intermetallic Ti$_3$Ga(100) surface in Pmmn, No. 59, 9.2 Å thin film / r²SCAN+rVV10+SOC / surface energy: 2.2 J/m2
calcium tin selenide (Ca$_2$SnSe$_4$) in Pbam, No. 55, (010) facet, 17.5 Å thin film / r²SCAN / surface energy: 0.6 J/m2
Sr2AuCu in P21/m, (010) surface, 6.7 Å film / HSEsol+SOC (remark: doubtful: it includes the strain energy of another functional's geometry) / surface energy: 0.7 J/m2
Ca$_2$B$_2$SiO$_7$(100) surface in P$\bar{4}$2$_1$m, No. 113, 10.6 Å thin film / PBEsol / surface energy: 0.9 J/m2
lutetium bismuth oxide (LuBiO$_3$) in Pnma, No. 62, (100) facet, 12.2 Å thin film / WC (remark: doubtful: it includes the strain energy of another functional's geometry) / surface energy: 1.0 J/m2
BaAg2GaSn in P4/nmm, (100) surface, 4.7 Å film / PBEsol / surface energy: 0.7 J/m2
rhodium tantalum oxide (RhTaO$_4$) in P2/c, No. 13, (001) facet, 7.7 Å thin film / r²SCAN+rVV10 / surface energy: 2.1 J/m2
AlGaBAs$_3$(010) surface in Cm, No. 8, 9.4 Å thin film / LDA (remark: doubtful: it includes the strain energy of another functional's geometry) / surface energy: 0.8 J/m2
potassium sodium zinc oxide (KNaZnO$_2$) in C2/c, No. 15, (001) facet, 8.9 Å thin film / PBEsol / surface energy: 0.5 J/m2
intermetallic V$_5$Al(100) surface in Cmmm, No. 65, 6.4 Å thin film / r²SCAN / surface energy: 2.6 J/m2
cobalt nickel silicide (CoNiSi$_2$) in Pmc2$_1$, No. 26, (010) facet, 17.3 Å thin film / MACE-MPA-0 (machine-learned potential) / surface energy: 3.0 J/m2
cadmium mercury sulfide (CdHgS$_2$) in R$\bar{3}$m, No. 166, (10$\bar{1}$0) facet, 5.9 Å thin film / SG4 / surface energy: 0.2 J/m2